ωB97X-D3(BJ) predicts that the ligand redistribution Sc(CH<sub>3</sub>)<sub>2</sub>Br(g) + Al(CH<sub>3</sub>)<sub>3</sub>(g) → Sc(CH<sub>3</sub>)<sub>3</sub>(g) + Al(CH<sub>3</sub>)<sub>2</sub>Br(g) has a Sc–Br bond distance (reacting bond, first reactant) of 2.47 angstrom, a Mayer bond index for the Sc-Br bond that reacts in the first reactant of 0.98, a Hirshfeld partial charge on the Sc atom of the first reactant of 0.74 e, an Al–C interatomic distance for the bond undergoing reaction in the second reactant of 1.96 angstrom, a Mayer's bond order for the reacting aluminum-carbon bond in the second-listed reactant of 1.05 and a Hirshfeld partial charge on the Al atom of the second reactant of 0.59 e.